We ran transition-state theory on r²SCAN+rVV10 on the reaction C4H11O3Si* + H2 → Si(nBu)(OH)3 + H* at a full inhibitor layer of butyltrihydroxysilane (bound by Si(nBu)(OH)3 → SiC4H11O3* + ½ H2; 5.1 per nm²) on bare Ru(0001) slab (1.57 nm² surface unit cell, gas-phase pressure of 10 Pa) (remark: this method missed its lab check on layers' densities and losses) and found that its k$_{B}$ T² d ln k/dT for the reaction from the adsorbed state at 250 °C is 0.60 eV, its log10 of the first-order pre-exponential factor for reaction of the adsorbed species in s⁻¹ at 250 °C is 12.9, its common logarithm of the forward reaction rate coefficient (per second, from the adsorbed state) at 250 °C is 7.1 and its log10 of the reaction probability per surface collision at 250 °C is -11.5.